Q: What does HSE06 give for MgPb3O4 (P-43m) (remark: doubtful: the cell is unstable against strain in DFT)?
A: The elastic constant C11 is 91.98 GPa, the elastic constant C12 is 72.07 GPa and the elastic constant C44 is -72.22 GPa.

Task: estimate the PET-OMAD-S+D3(BJ) (machine-learned potential) result for SrBaPCl (No. 156).
Answer: elastic constant C11 47.43 GPa, elastic constant C12 19.50 GPa, elastic constant C13 21.24 GPa, elastic constant C33 67.95 GPa and elastic constant C44 -6.87 GPa

Task: estimate the MACE-MPA-0 (machine-learned potential) result for Zn3GaAlSe6 (No. 160).
Answer: elastic constant C11 70.87 GPa, elastic constant C12 36.80 GPa, elastic constant C13 9.23 GPa, elastic constant C33 33.48 GPa and elastic constant C44 -0.88 GPa

Task: estimate the SevenNet-0+D3(BJ) (machine-learned potential) result for MgAcSnBr (No. 166).
Answer: elastic constant C11 48.52 GPa, elastic constant C12 32.06 GPa, elastic constant C13 27.69 GPa, elastic constant C33 43.26 GPa and elastic constant C44 11.15 GPa

Q: What does SevenNet-0 (machine-learned potential) give for LaAu2ZnAl2 (P-3m1)?
A: The elastic constant C11 is 127.8 GPa, the elastic constant C12 is 97.43 GPa, the elastic constant C13 is 63.00 GPa, the elastic constant C33 is 97.19 GPa and the elastic constant C44 is -11.79 GPa.

Task: estimate the PBEsol result for Cd2PbS2Te (I-4m2) (remark: doubtful: the cell is unstable against strain in DFT).
Answer: elastic constant C11 61.64 GPa, elastic constant C12 32.79 GPa, elastic constant C13 41.53 GPa, elastic constant C33 55.92 GPa and elastic constant C44 -211.9 GPa

Q: What does PBEsol give for CsNaPdH2 (R3m) (remark: doubtful: the cell is unstable against strain in DFT)?
A: The elastic constant C11 is 7.82 GPa, the elastic constant C12 is 27.63 GPa, the elastic constant C13 is 9.00 GPa, the elastic constant C33 is 32.81 GPa and the elastic constant C44 is 5.10 GPa.

Q: What does PBEsol give for Rb2CsNbS4 (No. 121)?
A: The elastic constant C11 is 25.32 GPa, the elastic constant C12 is 13.10 GPa, the elastic constant C13 is 14.29 GPa, the elastic constant C33 is 11.64 GPa and the elastic constant C44 is 2.89 GPa.

Task: estimate the PET-MAD-S 1.6 (machine-learned potential) result for ZrPdAuSn (No. 216).
Answer: elastic constant C11 111.9 GPa, elastic constant C12 127.8 GPa and elastic constant C44 40.27 GPa

Task: estimate the PBEsol result for NaInS2 (P3m1) (remark: doubtful: the cell is unstable against strain in DFT).
Answer: elastic constant C11 84.97 GPa, elastic constant C12 36.32 GPa, elastic constant C13 25.75 GPa, elastic constant C33 93.61 GPa and elastic constant C44 -8.08 GPa

Q: What does HSE06 give for ScNbGe (No. 129) (remark: doubtful: the cell is unstable against strain in DFT)?
A: The elastic constant C11 is 80.50 GPa, the elastic constant C12 is 194.4 GPa, the elastic constant C13 is 76.55 GPa, the elastic constant C33 is 244.3 GPa and the elastic constant C44 is 68.41 GPa.

Task: estimate the PET-MAD-S 1.6 (machine-learned potential) result for YNbGa (P4/nmm).
Answer: elastic constant C11 90.84 GPa, elastic constant C12 90.82 GPa, elastic constant C13 41.37 GPa, elastic constant C33 89.24 GPa and elastic constant C44 40.30 GPa

Task: estimate the rigid-ion Morse (force field) result for CaZn3O4 (No. 115).
Answer: elastic constant C11 182.6 GPa, elastic constant C12 75.27 GPa, elastic constant C13 121.5 GPa, elastic constant C33 144.0 GPa and elastic constant C44 -8.40 GPa

Q: What does PBEsol give for HgZn2In2O6 (R3m) (remark: doubtful: the cell is unstable against strain in DFT)?
A: The elastic constant C11 is 187.7 GPa, the elastic constant C12 is 126.9 GPa, the elastic constant C13 is 94.96 GPa, the elastic constant C33 is 207.5 GPa and the elastic constant C44 is -14.09 GPa.

Task: estimate the PBEsol result for La2Cu2GeZn (No. 187) (remark: doubtful: the cell is unstable against strain in DFT).
Answer: elastic constant C11 127.9 GPa, elastic constant C12 60.08 GPa, elastic constant C13 60.43 GPa, elastic constant C33 81.32 GPa and elastic constant C44 -50.57 GPa

Q: What does EAM (force field) give for TiNiCuAl (No. 216)?
A: The elastic constant C11 is 91.85 GPa, the elastic constant C12 is 95.48 GPa and the elastic constant C44 is 64.12 GPa.

Task: estimate the PET-OMat-S (machine-learned potential) result for TaAu6Al (No. 123).
Answer: elastic constant C11 206.4 GPa, elastic constant C12 79.74 GPa, elastic constant C13 131.2 GPa, elastic constant C33 185.0 GPa and elastic constant C44 30.54 GPa

Task: estimate the PET-OMat-S (machine-learned potential) result for LaZn5P (P4/mmm).
Answer: elastic constant C11 62.11 GPa, elastic constant C12 62.48 GPa, elastic constant C13 39.68 GPa, elastic constant C33 90.29 GPa and elastic constant C44 7.41 GPa

Task: estimate the PBEsol result for YCu6Sb (P4/mmm) (remark: doubtful: the cell is unstable against strain in DFT).
Answer: elastic constant C11 102.4 GPa, elastic constant C12 122.2 GPa, elastic constant C13 90.97 GPa, elastic constant C33 156.9 GPa and elastic constant C44 25.99 GPa

Q: What does PBEsol give for HfSiCSn (No. 156) (remark: doubtful: the cell is unstable against strain in DFT)?
A: The elastic constant C11 is 154.7 GPa, the elastic constant C12 is 73.67 GPa, the elastic constant C13 is 50.10 GPa, the elastic constant C33 is 290.5 GPa and the elastic constant C44 is -267.1 GPa.

Task: estimate the MACE-MPA-0 (machine-learned potential) result for AgInSb (No. 129).
Answer: elastic constant C11 44.80 GPa, elastic constant C12 54.26 GPa, elastic constant C13 36.51 GPa, elastic constant C33 62.34 GPa and elastic constant C44 -18.51 GPa

Task: estimate the PET-OMAD-S (machine-learned potential) result for Ta2WAl (No. 225).
Answer: elastic constant C11 192.3 GPa, elastic constant C12 198.0 GPa and elastic constant C44 97.33 GPa

Task: estimate the PBEsol result for SrPdBi2O6 (No. 146) (remark: doubtful: the cell is unstable against strain in DFT).
Answer: elastic constant C11 146.9 GPa, elastic constant C12 135.1 GPa, elastic constant C13 76.31 GPa, elastic constant C33 107.5 GPa and elastic constant C44 37.86 GPa

Task: estimate the PBEsol result for Mg2CuSn (No. 216) (remark: doubtful: the cell is unstable against strain in DFT).
Answer: elastic constant C11 41.29 GPa, elastic constant C12 65.48 GPa and elastic constant C44 6.55 GPa